Compound; Space group; Case; Functional; Remark; net magnetization [μB per atom]
Fe2Co; Fmmm; -; PW91; -; 2.3
monoclinic HfVTe4; #10; 2D form, 2 layers; LDA (VWN); -; 0.2
CoFe; -; (001)-oriented slab, about 8 Å thick ({110} on the underlying cubic axes), with Ru for the outermost Fe; DFT-PBE; -; 1.9
brucite-type H2MnO2; -; 2D form, 1 layer; DFT (LDA); not the ground state; 1.0
monoclinic NiNbO4; #13; (001) surface, 9.9 Å film; optB88-vdW; -; 0.2
monoclinic CoCu; #10; -; DFT-PBE; -; 0.8
tetragonal Co2B (dicobalt boride); #140; (101) surface, 4.8 Å film; DFT-PBE; -; 0.7
monoclinic PdNi4; #12; (100) surface, 10.8 Å film; DFT (LDA); -; 0.6
orthorhombic HfV2TiO8; #35; -; DFT-PBE; -; 0.2
monoclinic RuCoGeSi; #4; (100) surface, 4.6 Å film; DFT-r2SCAN; -; 0.2
CoPdGe; P4/nmm; -; DFT (LDA); -; 0.1
CoPt; -; (001)-oriented slab, about 9 Å thick ({311} on the underlying cubic axes), with Ir for the outermost Pt; DFT-r2SCAN; -; 1.4
hexagonal Cr3Te2Se; #187; (11-20) surface, 7.6 Å film; DFT-PBEsol; -; 2.0
bcc iron; -; (110) surface, 10.0 Å film; PW91; -; 2.3
tetragonal CoAgAl2; #123; (110) surface, 6.1 Å film; vdW-DF-C09; -; 0.0
orthorhombic NiFe; #59; (100) surface, 6.3 Å film; DFT (LDA); -; 1.7
MnP-type chromium arsenide; -; (010) surface, 5.4 Å film; DFT-PBE; -; 1.4
B2 BeCo; -; (110) surface, 14.5 Å film; DFT-PBEsol; -; 0.2
tetragonal Ni3Fe; #139; (100) surface, 7.0 Å film; DFT-PBEsol; -; 1.2
monoclinic Ti3Cr2N5; #12; (100) surface, 8.4 Å film; DFT-PBEsol; -; 0.4
L12 Fe3Pd; Pm-3m; (111) surface, 8.6 Å film; DFT-r2SCAN; -; 2.3
ilmenite nickel titanate; #148; (0001) surface, 13.6 Å film; DFT-PBEsol; -; 0.4
trigonal FePtNi; #156; (11-20) surface, 6.6 Å film; DFT-PBEsol; -; 1.3
orthorhombic MnFeCo; #42; (100) surface, 4.1 Å film; DFT-PBE; -; 2.8